Simulation summary

With optB88-vdW, we obtain for Al substituting for Ge in SrAuCuGe2 [I-4m2] (1 in 10) (remark: doubtful: it includes the strain energy of another functional's geometry) a substitution energy E$_{sub}$ of -0.23 eV.

With r2SCAN+SOC, we obtain for Ge incorporated on the Si sublattice (next to 1 Mo, 5 Si and 4 W) in HfW$_2$MoSi$_8$ [Fmmm] (1 out of 16) (remark: doubtful: it includes the strain energy of another functional's geometry) a substitution energy E$_{sub}$ of 0.63 eV.

With HSE06, we obtain for Li incorporated on the Ti sublattice in rock salt titanium mononitride (1 out of 16) a substitution energy E$_{sub}$ of 1.31 eV.

Calculations on S incorporated on the O sublattice (site 2 of 3) in NaGeSbO$_5$ [C2/c] (1 out of 20) with PBEsol+D3 (remark: doubtful: it includes the strain energy of another functional's geometry) yield a substitution energy E$_{sub}$ of 2.76 eV.

With optPBE-vdW, we obtain for Au incorporated on the Si sublattice in triiron silicide (Fe$_3$Si) [Fm$\bar{3}$m] (1 out of 8) (remark: doubtful: it includes the strain energy of another functional's geometry) a substitution energy E$_{sub}$ of 2.54 eV.

With PBEsol, we obtain for Ta incorporated on the Zr sublattice (13-fold site) in Zr$_4$MoIn$_3$ [P4/mmm] (1 out of 16) a substitution energy E$_{sub}$ of 0.37 eV.

With HSE06, we obtain for Sb substituting for Te in In4TeS3 [Pm] (1 in 4) (remark: doubtful: it includes the strain energy of another functional's geometry) a substitution energy E$_{sub}$ of 1.84 eV.

Calculations on Rh incorporated on the Sn sublattice in copper zinc tin sulfide (Cu$_2$ZnSnS$_4$) [I$\bar{4}$2m] (1 out of 5) with LDA (remark: doubtful: it includes the strain energy of another functional's geometry) yield a substitution energy E$_{sub}$ of 1.39 eV.